crystal, system, functional, remark, quadrupole coupling C_Q of ⁷¹Ga [MHz], field-gradient asymmetry η
low-density amorphous InGaZnO4 (4.75 g/cm³), "Ga atom (bonded to 4 O at 1.81 to 1.88 Å), defect-free, melt-quenched sample 8", r²SCAN, such values missed their lab check; a learned potential made the glass, 19.1, 0.33